low-density amorphous InGaZnO₄ (5.53 g/cm³), Zn atom (bonded to 4 O; 2.51 Å from the defect) at interstitial H (charge -1; as a hydroxyl; nearest metals Zn at 2.5 Å, Ga at 2.6 Å, In at 2.7 Å, Zn at 2.8 Å and Ga at 3.0 Å) | r2SCAN (remark: not checked against measurements; a learned potential made the glass; the structure isn't a minimum in HSE06; metals trap two of the electrons, and in HSE06 such forms are almost never as stable as charge +1; includes a lasting rearrangement of the glass; without the cell's charged background, about 0.2 eV higher per unit of positive charge; with the core hole its sign may differ) | initial-state ΔBE(Zn 1s) vs. the Zn mean in the defect-free film: 0.31 eV | Zn 1s BE shift (initial state only, same atom, defective minus pristine): 0.39 eV
amorphous SiO2 with 1.4 free OH per nm², etch step (*O)2SiF2 + Cl2(g) → (*O)SiClF2 + *OCl (Cl2 breaking the Si-O back bond; once the site has reacted with 1 HF), at the Si that starts bonded to F at 1.58, F at 1.58, O at 1.59 and O at 1.60 Å, whose 1.59 Å bond breaks, 1.45 nm² cell | r²SCAN+rVV10 (remark: one patch of a glass that a learned potential made; one site of one small amorphous model; the surface is metastable, as it has a lower form; charges from the smooth valence density) | q_Bader(TS) summed over the atoms from the gas: -0.40 e | combined Bader charge of the atoms originally in the gas phase, with the products still adsorbed: -0.49 e
gas-phase reaction WO2Br2 + SiH4 → WO2HBr + SiH3Br | transition-state theory on r²SCAN-D4//PBE0-D3(BJ) (remark: not checked against measurements) | lg(k′/s⁻¹) at 200 °C and 100 Pa coreactant partial pressure, pseudo-first-order: -8.9 | lg(k′/s⁻¹) at 300 °C and 100 Pa coreactant partial pressure, pseudo-first-order: -6.8 | lg(k′/s⁻¹) at 400 °C and 100 Pa coreactant partial pressure, pseudo-first-order: -5.4
β-Ga₂O₃ (C2/m), Se-for-O substitution, 0 charge state, on the oxygen site with 3 gallium neighbors between 1.84 and 1.94 Å | r2SCAN (remark: such values missed their lab check) | initial-state O 1s core-level binding-energy shift relative to the perfect crystal, averaged over 2 atoms 2.8 Å from the defect center: -0.17 eV | mean O 1s BE shift vs. defect-free bulk in the initial-state approximation (2 atoms 2.9 Å from the defect centre, lower-valued of 2 groups at this distance): -0.19 eV | O 1s BE(defective) − BE(pristine), initial state only, single atom, higher-valued of 2 kinds of site at 2.9 Å from the defect centre: -0.02 eV | O 1s initial-state CLS (binding-energy scale, perfect-crystal reference) of one atom at a distance of 3.1 Å from the defect centre: 0.06 eV | mean O 1s BE shift vs. defect-free bulk in the initial-state approximation (2 atoms 3.2 Å from the defect centre, lower-valued of 2 groups at this distance): -0.04 eV | initial-state O 1s core-level binding energy shift relative to the pristine crystal, averaged over 2 atoms at 3.2 Å from the defect center (higher value of 2 inequivalent site types at that distance): 0.15 eV
bare RuAl(110), Ti atom (in Cl3Ti; bonded to 3 Cl, and to Ru and 2 Al of the surface) of reacted TiCl4 (split into Cl3Ti (on Al and Ru) and Cl (on Al and Ru)), coverage 1.00 per nm² | r²SCAN ΔSCF on r²SCAN+rVV10 geometries (remark: not checked against measurements; other products may be lower; less sure for a transition metal in a compound) | Ti 2p3/2 BE shift from Ti with 4 bonded Cl neighbors in TiCl₄ vapor (WF of the adsorbate-free surface added): -5.52 eV | initial-state contribution to ΔCEBE(Ti 2p3/2) w.r.t. Ti bonded to 4 Cl in an isolated TiCl₄ molecule, with the work function φ of the adsorbate-free slab added: -2.05 eV | screening contribution to the Ti 2p3/2 binding energy shift with respect to Ti bound to 4 Cl in gaseous TiCl₄, with the work function of the adsorbate-free surface added: -3.47 eV
O₂ on the N/Ti-terminated (100) surface of TiN | detailed balance with unit sticking on RPBE//rev-vdW-DF2 (remark: the same calculation in rev-vdW-DF2 missed its lab check on binding energies) | base-10 logarithm of the desorption rate constant in s⁻¹ at 200 °C: -8.1 | base-10 logarithm of the desorption rate constant in s⁻¹ at 300 °C: -3.7 | base-10 logarithm of the desorption rate constant in s⁻¹ at 400 °C: -0.7
CNH(ads) → CN(ads) + H(ads) on Si-terminated RhSi(011) (MnP type, axes b < a < c) | optB88-vdW//rev-vdW-DF2 (remark: not checked against measurements) | reaction energy relative to isolated adsorbed species, without coadsorbate interactions: -0.16 eV
Si(100)-(2×1), with one F on each dimer atom, etch step (*Si)2(*SiF)Si• + HBr(g) → (*Si)2(*SiF)SiBr + H(g) (the dangling bond taking Br from HBr), 1.18 nm² cell | transition-state theory on r²SCAN+rVV10 (remark: this method missed its lab check on barriers; semilocal DFT tends to lower or remove radicals' barriers) | log10 of the reaction rate per free site (s⁻¹) from the gas at 1 Torr and 25 °C: -0.4 | log10 of the reaction rate per free site (s⁻¹) from the gas at 1 Torr and 250 °C: 1.5 | log10 of the reaction rate per free site (s⁻¹) from the gas at 1 Torr and 600 °C: 2.7 | log10 of the rate coefficient in s⁻¹ for crossing the activation barrier from the adsorbed state, 25 °C: 4.7 | log10 of the rate coefficient in s⁻¹ for crossing the activation barrier from the adsorbed state, 250 °C: 8.4 | log10 of the rate coefficient in s⁻¹ for crossing the activation barrier from the adsorbed state, 600 °C: 10.4
amorphous InGaZnO_x (In/Ga/Zn molar ratio 1/3/2), O atom (neighbours Ga at 1.83 Å (which has 4 O), Ga at 1.94 Å (5 O), In at 2.17 Å (5 O); 3.33 Å from the defect) at an O vacancy (charge +1; the missing O was bonded to 2 In and 2 Zn; nearest metals In at 1.9 Å, In at 2.3 Å, Zn at 2.3 Å, Zn at 2.4 Å and Zn at 3.4 Å) | r2SCAN (remark: not checked against measurements; a learned potential made the glass; this form is never the stable one in HSE06) | isotropic hyperfine interaction constant of the ¹⁷O nucleus: -42.4 MHz | ¹⁷O HFC tensor principal value of least magnitude: -34.0 MHz | oxygen-17 principal hyperfine parameter A of intermediate magnitude: -34.2 MHz | ¹⁷O hyperfine tensor eigenvalue of greatest magnitude: -59.0 MHz
clean tungsten (110) surface, reaction HfCl4 → HfCl3* + Cl* at a full inhibitor layer of benzaldehyde (bound by benzaldehyde → C7H5O* + ½ H2; 2.0 per nm²), less one molecule per cell,, A = 1.48 nm², P = 10 Pa | transition-state theory on r²SCAN+rVV10 (remark: not checked against measurements; the product can fall back, so it assumes a further step that takes 1 s; with estimated vibrations) | log10 of the net rate per site in s⁻¹ at 150 °C, ignoring competing reactions: 0.6 | log10 of the net rate per site in s⁻¹ at 250 °C, ignoring competing reactions: 0.6 | log10 of the net rate per site in s⁻¹ at 350 °C, ignoring competing reactions: 0.6
amorphous In-Ga-O with In:Ga = 1:1, O atom (neighbours Ga at 1.80 Å (which has 4 O), In at 2.14 Å (6 O), In at 2.22 Å (6 O)), no defects, quench #4, broadening = 1 eV, energy calibrated to expt. ZnO peak | r²SCAN with half a core hole (remark: such values missed their lab check; a learned potential made the glass) | oxygen K-edge XAS onset (0.25 Mb cross-section threshold): 531.92 eV | centroid energy of the O K-edge absorption spectrum between 528 and 548 eV: 538.89 eV | O K-edge XANES peak energy (peak 1 of 4): 534.0 eV | energy of the 2nd of 4 peaks in the O K-edge XANES: 535.9 eV | O K-edge absorption peak energy (3rd of 4 peaks): 540.4 eV | oxygen K-edge absorption peak energy (4th of 4 peaks): 546.1 eV
amorphous Al₂O₃ film surface with an areal OH density of 7.2/nm², reaction Mo(NMe2)4 → Mo(NMe2)3* + NMe2* (with one of the surface's OH pulled off it and onto the Mo in the product's settled form, so that the unit has no bond to the surface; Mo(NMe2)4 = tetrakis(dimethylamido)molybdenum), A = 1.11 nm² per cell | rev-vdW-DF2//r²SCAN+rVV10 (remark: r2SCAN+rVV10 missed its lab check on barriers; a higher saddle may lie on the way; a lower, reacted state exists; a structure isn't fully relaxed; crowded by its periodic images; one patch of a glass that a learned potential made; other bonds change too; the slab has a lower form) | activation energy E_a referenced to the adsorbed state: 1.39 eV
perovskite (CaTiO₃)_8 cell with N occupying 1 and F occupying 1 of the O positions, most favorable arrangement found, cell and ions relaxed, space group P1, referred to pseudo-cubic axes a ≤ b ≤ c | PBEsol (remark: not checked against measurements; functionals disagree on how polar it is; the cell is polar, so this may be a frozen ferroelectric's response; includes local shifts around the defects) | polarization P from ionic displacements and formal charges: 7.5 μC cm⁻²
model native oxide of W: a-WO₃, 4.1 OH nm⁻², (benzene)(1,3-cyclohexadiene)ruthenium adsorbed, A = 1.46 nm² per cell | rev-vdW-DF2//r²SCAN+rVV10 (remark: not checked against measurements; one patch of a glass that a learned potential made) | E_ads of the molecule (negative = bound): -0.86 eV
bcc Mo(100) with a single Cl adatom per supercell, in-plane cell area 159 Å² | PBEsol + Boltzmann transport (remark: the same calculation in r2SCAN missed its lab check; the bare face reconstructs in this cell) | diffusivity of surface scattering, 1 - p (0 if perfectly specular): 0.675 | excess resistivity × film thickness per surface, thick-film limit: 8.27 μΩ cm nm | cross section for diffuse scattering per defect: 8.5 Å² | increase in ρt over the clean surface, normalized to 1 defect per nm²: 1.04 μΩ cm nm
AlN (P6₃mc), ordered alloy with C substituting for 1 of 8 N atoms, wurtzite structure, neutral Al8N7C cell of symmetry Cm, in tension along [0001], other stresses relaxed | r2SCAN (remark: the cell distorts with no load, and only one orientation of that was followed; past the peak, where the crystal may have given way) | volume strain ε_V in tension at ε = 3.4%: 1.4 %
Zr₅Sn₃N (P6₃/mcm), r2SCAN lattice parameters and atomic positions | LAK | resistivity–mean free path product for transport along a, constant-λ approximation: 32.9 ×10⁻¹⁶ Ω m² | c-axis ρ₀λ figure of merit in the constant-mean-free-path approximation: 18.0 ×10⁻¹⁶ Ω m² | ρ·λ (constant-MFP model, with ρ taken as 3/Tr σ): 25.8 ×10⁻¹⁶ Ω m²
gaseous Ta(SiH3)F4⁻, doublet, anion of: tetrafluoro(silyl)tantalum | ωB97X-D3(BJ) | minimum Hirshfeld atomic spin population ρ_s(F): 0.00 | maximum Hirshfeld atomic spin population for F: 0.07
bare Cu(100) substrate, ordered monolayer of the phosphonic acid C10H6F17O3P (R-PO(OH)2 → RPO3* + H2, R = 1H,1H,2H,2H-perfluorodecyl), molecules packed at 2.63 per nm², 1 to a cell | r²SCAN+rVV10 on rev-vdW-DF2 geometries (remark: this kind of calculation missed its lab check; such changes were mostly too negative) | work function difference (coated minus uncoated): 1.62 eV
reaction Ru(C6H6)(tmm)(g) + 8 O3(g) → Ru(s) + C6H6(g) + 4 CO2(g) + 3 H2(g) + 8 O2(g), tmm: trimethylenemethane | ωB97M(2) with measured sublimation enthalpies (remark: the same calculation in ωB97M-V missed its lab check) | ΔH(298 K) of reaction: -32.57 eV
wurtzite-structure AlN alloyed with B at 8.33% cation-site occupancy, B atoms filling entire columns along c, stress-free Al₄₄B₄N₄₈ supercell, coherent polarization reversal via the layered hexagonal structure | PBEsol | spontaneous polarization P_s (half the switched charge along c): 137.3 μC cm⁻²
amorphous In-Ga oxide (In:Ga = 1:5), Ga atom (bonded to 4 O at 1.79 to 1.95 Å), defect-free, quenched sample 1 | HSE06 on r²SCAN geometries (remark: such values missed their lab check; a learned potential made the glass) | ⁷¹Ga quadrupole coupling C_Q (eQV_zz/h): 27.9 MHz
amorphous HfO₂ film surface with an areal OH density of 6.7/nm², reaction O-H* + HfCpCl3 → O-HfCl3* + CpH (HfCpCl3 = trichloro(cyclopentadienyl)hafnium) at a full inhibitor layer of bis(dimethylamino)dimethylsilane (bound by SiMe2(NMe2)2 + H* → SiC4H12N* + C2H7N; 1.7 per nm²), A = 1.19 nm², P = 10 Pa | transition-state theory on rev-vdW-DF2//r²SCAN+rVV10 (remark: not checked against measurements; one patch of a glass that a learned potential made; with estimated vibrations) | log10 of the first-order rate constant for reaction of the adsorbed species, in s⁻¹, at 250 °C: -0.4
O adatom on Rh(111) precovered with 6.0 CO per nm², in-plane cell area 1.01 nm² | RPBE//rev-vdW-DF2 (remark: the same calculation in rev-vdW-DF2 missed its lab check on clean surfaces) | energy of formation from H₂O(g) and H₂(g): 0.96 eV | shift in adsorption energy vs. the clean surface (positive if weaker): 0.35 eV
Al₃O₃N (amorphous), one H2 molecule, lowest-energy site in one cell, centered 2.54 Å from the nearest atom of the pristine glass, shortest contact H–O 2.24 Å | rev-vdW-DF2 on r²SCAN+rVV10 geometries (remark: not checked against measurements; a learned potential made the glass; for the intact gas, which may also react with the glass) | gas insertion energy E_ins (w.r.t. the free gas, negative for binding): 0.11 eV
solid Zr(C5H4SiMe3)(C7H7) (C5H4SiMe3 has SMILES C[Si](C)(C)c1cc[cH-]c1, C7H7 has SMILES C1=CC=C[CH-]C=C1), crystal of discrete molecules packed in P21/c, 4 f.u. in the primitive cell | rev-vdW-DF2 | density ρ: 1.505 g/cm3 | length of the unique-axis lattice vector: 11.008 angstrom | lowest optical phonon frequency at Γ: 22 1/cm
polar orthorhombic (Pca21) HfO2 with Mg on 3.12% of the cation sites and compensating vacancies on 1.56% of the O sites, (111) film at -3% biaxial strain, one quasi-random Hf31MgO63 cell | r²SCAN+rVV10 (remark: not checked against measurements) | unit-cell edge length a: 5.156 angstrom | unit-cell edge b: 4.971 angstrom | unit-cell parameter c: 5.007 angstrom
gas-phase reaction Cu(P(CH3)3)Cp → Cu(P(CH3)3) + Cp | RPBE//PBE0-D3(BJ) (remark: not checked against measurements) | ΔH_298K of reaction: 292.0 kJ/mol
reaction TiBr4* + Si* → TiBr3* + SiBr* on Si-terminated C49-TiSi2(021) (axes a < c < b) | harmonic transition-state theory on optB88-vdW//rev-vdW-DF2 (remark: the same calculation in rev-vdW-DF2 missed its lab check on barriers; the surface itself rearranges; the path may rise further; only an estimate, as no saddle converged) | 300 °C reverse rate constant per site at unit coverages, log10(k/s⁻¹): 1.0
the gas-phase reaction Al(CH3CH(CH3)O)(CH3)2 + SiH3OSiOSiH3 → Al(Si(CH3)(OSiH3)2)(CH3CH(CH3)O)(CH3), second reactant: a molecular model of a twofold Si, which is a silylene; surface modeled: silica | ωB97X-D3(BJ) (remark: the new group bends back onto the metal, which a surface may not allow) | 298 K reaction entropy at 1 bar: -207.3 J/(mol K) | ΔZPE of reaction: 9.9 kJ/mol
interstitial H near the interface of nitrided SiO2 on 4H-SiC(11-20), 6.8 Å into the 4H-SiC from interface 2, bonded to 1 C at charge +1, bonded to 4 Si at charge -1 | HISS (remark: one site in one model; shallow levels aren't counted) | stable charge state at the VBM of 4H-SiC: 1 e | stable defect charge in the n-type limit (E_F = E_CBM) of 4H-SiC: -1 e
loss of one Cl atom from adsorbed Al(CH₃O)Cl₂ to the surface, forming Al(CH₃O)Cl* and Cl*, on Al-terminated Al₃Ta(110) | rev-vdW-DF2 (remark: this method missed its lab check; the top lies below the separated reactants or products) | activation barrier relative to the adsorbed reactant: 0.57 eV | apparent activation barrier, referenced to the gas-phase reactant: -2.26 eV